At the rev-vdW-DF2 level, SnPb₃O₄ (space group I4mm) (biaxially strained by -1.2% in the (001) plane) shows a V/N of 19.7 Å3/atom.